DFT results

| compound | system | theory | remark | Arrhenius parameter Ea for the rate constant from the adsorbed state at 250 °C [eV] | log10 of the first-order pre-exponential factor for reaction of the adsorbed species in s⁻¹ at 250 °C | log10 of the rate constant from the adsorbed state in s⁻¹ at 250 °C | base-10 logarithm of the reverse rate coefficient in s⁻¹ at 250 °C | base-10 logarithm of the reactive sticking coefficient, 250 °C |
|---|---|---|---|---|---|---|---|---|
| clean Cu(111) surface | reaction Ru(EtCp)2 → C14H17Ru* + H* (by C-H scission; Ru(EtCp)2 = bis(ethylcyclopentadienyl)ruthenium) at a full inhibitor layer of butyl(dimethylamino)dimethylsilane (bound by SiMe2(nBu)(NMe2) → SiC8H20N* + ½ H2; 1.3 per nm²), less one molecule per cell,, 1.48 nm² supercell, gas pressure 10 Pa | transition-state theory on r²SCAN+rVV10 | not checked against measurements; an unconfirmed saddle; the inhibitors move aside, over an unknown barrier; with estimated vibrations | 1.36 | 13.9 | 0.8 | 6.9 | -7.8 |